Si-I, Li_i-Al_Si, defect charge 0, point group C3v by DFT-r2SCAN -> bond length Li-Al (at the defect, 64-site cell, one k-point) 2.437 Å, mean distance from Al to 4 Si neighbours (for the defect's Al, 64-site cell, one k-point) 2.434 Å, net spin moment 0 μB